{"compound": "CBrN", "space_group": "Pmmn", "method": "RPA@r2SCAN", "formation energy per atom [eV per atom]": 0.44, "expt.": "formation enthalpy 32.5 kcal/mol, or 0.47 eV/atom (298 K, alkaline hydrolysis calorimetry)"}